{"formula": "Ta2FeOsAl2", "sg": "C2/m", "case": "(22-1) surface", "xc": "r2SCAN", "surface energy [J/m²]": 2.48}
{"formula": "cubic Mo3Zn", "sg": "Pm-3n", "case": "(2 2 1) surface", "xc": "r2SCAN", "surface energy [J/m²]": 2.88}